MoI$_{2}$(a) → MoI(a) + I(a) on the Mo(111) facet | optB88-vdW//rev-vdW-DF2 (remark: the same calculation in rev-vdW-DF2 missed its lab check) | activation energy (E$_{a}$) relative to the adsorbed reactant state 0.32 eV
gas-phase reaction Ni(Me-amd)2 → Ni(Me-amd) + Me-amd, Me-amd: N,N'-dimethylacetamidinato | a collision-limit estimate on CCSD(T)//PBE0-D3(BJ) (remark: not checked against measurements; the program warned about an electronic state) | upper bound on log10(k∞/s⁻¹) at 200 °C -24.0 | upper bound on log10(k∞/s⁻¹) at 300 °C -16.1 | upper bound on log10(k∞/s⁻¹) at 400 °C -10.5
amorphous InGaZnO4 of low density (4.75 g/cm³), In atom (bonded to 5 O; 3.80 Å from the defect) at an O vacancy holding one H (charge -1; as H on metal; the missing O was bonded to 1 In, 1 Ga and 1 Zn; nearest metals Zn at 1.6 Å, Ga at 2.0 Å, In at 2.5 Å, Ga at 3.2 Å and Zn at 3.7 Å) | HSE06 on r²SCAN geometries (remark: such values missed their lab check, which had only other elements; a learned potential made the glass; metals trap two of the electrons, and in HSE06 such forms are almost never as stable as charge +1) | C_Q(¹¹⁵In) 265 MHz
gas-phase dissociative ionization e⁻ + AlH(iBu) → Al(iBu) + H⁺ + 2 e⁻ | ωB97M-V//ωB97X-D3(BJ) (remark: not checked against measurements) | 0 K thermochemical limit for the reaction 15.36 eV
solid CCl3F3Si (SMILES FC(F)(F)[Si](Cl)(Cl)Cl), molecular crystal, sp. gr. C2/m, Z(primitive) = 2 | r²SCAN-D4//rev-vdW-DF2 (remark: the same calculation in rev-vdW-DF2 missed its lab check on differences between like compounds; melting and decomposition are ignored) | log10(p$_{vap}$/Pa) at -125 °C -0.9 | log10(p$_{vap}$/Pa) at -75 °C 2.9 | log10(p$_{vap}$/Pa) at -25 °C 5.1 | log10(p$_{vap}$/Pa) at 25 °C 6.6 | sublimation point at 1 Torr 186 K
SiClOH on Si-terminated Mo$_{3}$Si(110) | rev-vdW-DF2 | net Bader charge of the adsorbate -0.21 e | work function shift on adsorption at 1 adsorbate per 1.35 nm² 0.07 eV | highest harmonic vibrational frequency of the adsorbate 3579 cm-1
bare Ru(0001), reaction Ru(chd)(CO)3 → C9H7O3Ru* + H* (by C-H scission; Ru(chd)(CO)3 = tricarbonyl(1,3-cyclohexadiene)ruthenium) at a full inhibitor layer of butanal (bound by butanal → C4H7O* + ½ H2; 3.8 per nm²), less one molecule per cell,, 1.57 nm² cell, gas at 10 Pa | transition-state theory on rev-vdW-DF2//r²SCAN+rVV10 (remark: not checked against measurements; an unconfirmed saddle; the inhibitors move aside, over an unknown barrier; with estimated vibrations) | Arrhenius activation energy at 250 °C, relative to the adsorbed state 0.58 eV | log k (base 10, k in s⁻¹) for the surface reaction from the adsorbed state at 250 °C 7.5 | log10(k$_{rev}$/s⁻¹) at 250 °C -0.6 | log10 of the reaction probability at 250 °C -8.4
Al replacing In near the interface of an amorphous HfO$_{2}$ layer on amorphous In$_{3}$GaZn$_{2}$O$_{8}$, at a depth of 1.5 Å in amorphous In$_{3}$GaZn$_{2}$O$_{8}$ from interface 1 | TASK (remark: one site in one model; one charge is only metastable; the glass itself may hold the carrier; includes a wider rearrangement of the stack; the same calculation in HSE06 missed its lab check) | (+2/+1) charge transition level above the a-In$_{3}$GaZn$_{2}$O$_{8}$ VBM -0.18 eV | (+2/0) charge transition level above the a-In$_{3}$GaZn$_{2}$O$_{8}$ VBM -0.27 eV
AlB2-type TiB2 (space group P6/mmm) | r²SCAN + Boltzmann transport with electron-phonon scattering (remark: this method missed its lab check on Hall coefficients for a constant mean free path) | ordinary R$_{H}$ (B ∥ a, B → 0, 295 K) -30.6 ×10⁻¹⁰ m³/C | low-field ordinary Hall coefficient R$_{H}$ at 295 K for B ∥ c -20.0 ×10⁻¹⁰ m³/C | direction-averaged ordinary low-field Hall coefficient R$_{H}$ at 295 K (negative for electrons) -27.0 ×10⁻¹⁰ m³/C | 295 K Hall mobility calculated from directional means (phonon scattering only) 410 cm²/Vs
fluorine at the coincidence-lattice interface of molybdenum (110) with the tantalum-terminated (0001) face of WC-type TaN, one solute per 1.05 nm² of interface, lattice-matched at 15:14 surface cells with a 0.4° twist, mismatch strain of 1.4% and -0.7% taken up by TaN | RPBE (remark: the same calculation in r2SCAN missed its lab check; an idealized interface, with no sites tried inside the TaN) | change in ideal work of separation per segregant atom, Rice-Wang thermodynamic model, segregant on the Mo fracture surface (negative if embrittling) -3.66 eV
amorphous phase of SiO$_{2}$, one Ne atom, passing through a ring of 9 Si and 9 O at one periodic cell's bottleneck, centred 2.22 Å from the nearest atom of the undisturbed structure, closest contact 2.41 Å between Ne of the gas and O of the glass | r²SCAN on r²SCAN+rVV10 geometries (remark: not checked against measurements; a learned potential made the glass) | overall permeation barrier along the optimal minimum-energy path (MEP) through the glass, referenced to the isolated gas species 0.40 eV | bottleneck energy of the easiest diffusion path through the glass, relative to the most stable site 0.44 eV
gas-phase reaction Si(OCH3)3(CH2CH2CH3) + SiF(OH)(OSiH3)2 → Si(OCH3)2(CH2CH2CH3)(OSiF(OSiH3)2) + CH3OH, second reactant: a molecular model of a silanol beside a fluoride; surface modeled: silica | transition-state theory with Eckart tunneling on PBE0-D3(BJ)//ωB97X-D3(BJ) (remark: not checked against measurements) | log₁₀[k$_{∞}$(100 °C)/(cm³ molec⁻¹ s⁻¹)] -26.6 | log₁₀[k$_{∞}$(200 °C)/(cm³ molec⁻¹ s⁻¹)] -24.9 | log₁₀[k$_{∞}$(300 °C)/(cm³ molec⁻¹ s⁻¹)] -23.8 | log₁₀[k$_{∞}$(400 °C)/(cm³ molec⁻¹ s⁻¹)] -22.9
TiCl* -> Ti* + Cl* on TiN(100) terminated by both N and Ti | rev-vdW-DF2 | d(Ti–Cl) at the transition state for the bond being cleaved 3.52 Å | magnitude of the TS imaginary frequency with the slab atoms held fixed 78 cm-1 | Bader charge on the adsorbate in the transition state (net) -0.12 e | ΔZPE‡ (forward) -0.01 eV
Pmn21-HfO$_{2}$ (polar orthorhombic) as a freestanding (010) slab 6 cation layers thick, indices in the a, b, c = 3.4, 5.1, 3.8 Å setting, adsorbate-free | HSE06 on r²SCAN+rVV10 geometries (remark: not checked against measurements; the k-mesh can miss a band edge) | EA (bulk band edge, mean of both faces) 3.30 eV
amorphous indium gallium zinc oxide with an atomic ratio of In:Ga:Zn = 2:1:2, O atom (bonded to 3 In; 3.70 Å from the defect) at an O vacancy holding one H (charge +1; as H on metal; the missing O was bonded to 1 In and 2 Ga; nearest metals Ga at 2.1 Å, Ga at 2.4 Å, In at 2.7 Å, Zn at 3.2 Å and Zn at 3.2 Å) | HSE06 on r²SCAN geometries (remark: such values missed their lab check; a learned potential made the glass) | nuclear quadrupole coupling constant C_Q of ¹⁷O 4.11 MHz
an isolated pair of neutral S and Te atoms, lowest electronic state found, the interaction energy over the bare nuclei's repulsion | scalar-relativistic r²SCAN (remark: not checked against measurements) | Coulomb screening function at an internuclear distance of 0.25 Å 0.182 | Coulomb screening function at an internuclear distance of 0.3 Å 0.146 | Coulomb screening function at an internuclear distance of 0.35 Å 0.116 | Coulomb screening function at an internuclear distance of 0.45 Å 0.0762 | Coulomb screening function at an internuclear distance of 0.5 Å 0.0633 | Coulomb screening function at an internuclear distance of 0.6 Å 0.0453
monoclinic Hf$_{0.5}$Zr$_{0.5}$O$_{2}$ of space group P21/c doped with Sc at a 6.25% cation-site fraction and F at a 3.12% anion-site fraction, relaxed lattice parameters and positions (zero stress), one Hf$_{15}$Zr$_{15}$Sc$_{2}$O$_{62}$F$_{2}$ SQS, no configurational averaging | r²SCAN+rVV10 | Born effective charge Z* of Sc (average) 3.95 e | Born effective charge Z* of Hf (average) 5.15 e | Born effective charge Z* of Zr (average) 5.23 e | Born effective charge Z* of O (average) -2.59 e | Born effective charge Z* of F (average) -1.51 e
Si0.5Ge0.5(100)-(2×1), with one H on each dimer atom, O atom (in C3H7O; bonded to C, and to Si of the surface) of reacted acetone (turned into C3H7O (with H from the slab, on Si)), coverage 0.82 per nm² | r²SCAN+rVV10 (remark: one random arrangement of the alloy; other products may be lower) | interatomic distance between bonded O and C atoms 1.45 Å | d(O–Si_surf) 1.65 Å | height relative to the topmost heavy atom of the surface before adsorption 1.6 Å
NiAl (space group Pm$\bar{3}$m), step along [010] on the Al-terminated (100) surface, for the 11-coordinate Al atom (2.98 Å bond cutoff), (501) vicinal model, 14.3 Å terrace width, non-reconstructed one-layer step, energetically preferred edge termination in PBEsol halfway between the chemical potential limits, 8-coordinate Al as its lowest-coordinated atom, aluminum deficiency of 0.5 atoms per edge repeat referenced to crystal and terraces | DFT (PBEsol) | outward relaxation perpendicular to the vicinal surface relative to the bulk-terminated position 0.16 Å | mean signed deviation of bond lengths from their bulk values 0.6 %
(110)-oriented germanium with hydrogen surface termination outside the reaction site, band of the Ge-H stretch of GeH bonded to three Ge (one mode per cell) at the reacting site before the step GeH4(g) → GeH3* + H* (at two bonded surface atoms (bare Ge and bare Ge)), slab model with a cell area of 1.4 nm² | r²SCAN+rVV10 | harmonic vibrational wavenumber ν̃ 2020 cm-1 | Morse estimate of the anharmonic vibrational wave number 1939 cm-1 | harmonic frequency with H replaced by D 1438 cm-1
gas-phase ion-pair formation e⁻ + InMe(SMe) → InMe⁺ + SMe⁻ + e⁻ | CCSD(T)//ωB97X-D3(BJ) (remark: not checked against measurements) | 0 K thermochemical limit for the reaction 7.13 eV
anion-doped polar o-ZrO$_{2}$ with 3.12% of the anion sites occupied by N and 1.56% of the O sites vacant as charge compensation, σ = 0, Zr$_{32}$O$_{61}$N$_{2}$ cell, uniform +P → tetragonal → −P switching | DFT-LDA (remark: not checked against measurements) | ΔE$_{sw}$ (switching barrier) 28.2 meV per formula unit | total energy change on polarization reversal with the dopant configuration frozen 12.1 meV per formula unit | half of the polarisation reversal 2P_s along the c-axis 51.3 μC/cm²
gaseous TiHF, name: fluorohydridotitanium | r²SCAN-D4//ωB97X-D3(BJ) (remark: not checked against measurements) | first vertical ionization energy 7.88 eV | ionization energy (adiabatic) 7.64 eV | EA_v 0.63 eV
added Ru atom in a-Si$_{2}$N$_{2}$O, charge state q = +1, electron chemical potential at midgap, average over the cells' most stable sites | DFT (r2SCAN) (remark: not checked against measurements; a learned potential made the glass; the guest binds to a flaw of the glass in some cells; the glass settled further in some cells) | heat of solution relative to bulk Ru 3.57 eV | solution energy relative to a free Ru atom -2.70 eV
reaction SiF* → F* + Si* on Si/Ti-terminated C54-TiSi2(131) (axes a < b < c) | harmonic transition-state theory on RPBE//rev-vdW-DF2 (remark: the saddle is mainly another motion than the bond's breaking) | log10 k$_{fwd}$ (s⁻¹) at 200 °C 11.1 | log10 k$_{fwd}$ (s⁻¹) at 300 °C 11.4 | log10 k$_{fwd}$ (s⁻¹) at 400 °C 11.5 | log10 of the reverse reaction rate per site in s⁻¹ at unit coverages and 300 °C 3.5
In adatom on a free-standing 1H-WSe$_{2}$ monolayer with two neighbouring V_Se2 column vacancies, top and bottom Se missing in each | r²SCAN+rVV10 (remark: this method missed its lab check; the highest hop lies on one face, not in the crossing) | E$_{TS}$ (through-sheet penetration, free atom = 0) -1.57 eV | E$_{TS}$ for penetration vs. bulk In 1.08 eV | transition-state energy for passing through the sheet, relative to an adatom on the pristine sheet -0.74 eV
zinc-blende InAs (space group F-43m), interstitial F, charge -1, no free-carrier scattering, 1e20 defects/cm³ | PBEsol (partly with r²SCAN force constants) + T-matrix and Boltzmann transport (remark: the same calculation in r2SCAN missed its lab check on dopants that give free carriers; the defect's scattering is probably a little low; the host's gap nearly or wholly closes in this functional) | κ$_{lat}$ at 300 K with defect-induced IFC changes alone (defect mass set to zero) 15.1 W/m-K
Al-doped Si (Fd-3m, 9.2×10²⁰ cm⁻³, 1.85 at.% substitutional Al), periodic neutral impurities, r2SCAN lattice of the undoped host, spin-orbit coupling neglected | DFT (r2SCAN) (remark: not checked against measurements) | E$_{V}$ − E$_{F}$ (undoped host with the same number of holes in jellium) 0.286 eV
gaseous Ru(allyl)2⁻, doublet, anion of: bis(allyl)ruthenium | ωB97X-D3(BJ) | charge on the Ru atom from Hirshfeld population analysis (HPA) 0.19 e | Hirshfeld charge on each allyl ligand -0.60 e | net Hirshfeld spin population at the Ru site 0.97 | Hirshfeld spin population on each allyl ligand 0.01
gas-phase reaction SiMe4 + H2O → SiMe3(OH) + CH4 | ωB97M(2)//PBE0-D3(BJ) (remark: not checked against measurements; the barrier from the reactants' complex may be much higher) | single-step enthalpy barrier at 298 K from separated reactants 204.0 kJ/mol
the gas-phase reaction SiH3(iBu) → SiH4 + Me2C=CH2 | r²SCAN-D4//PBE0-D3(BJ) (remark: not checked against measurements) | enthalpy of activation, ΔH‡, at T = 298 K for one step 271.2 kJ/mol
amorphous Ga-Zn oxide (Ga:Zn = 1:5), Zn atom (bonded to 4 O at 1.93 to 2.11 Å) (the higher in coupling of 2 such), defect-free, quenched sample 1 | r²SCAN with semicore states (remark: such values missed their lab check; a learned potential made the glass) | ⁶⁷Zn quadrupolar coupling constant C_Q 30.8 MHz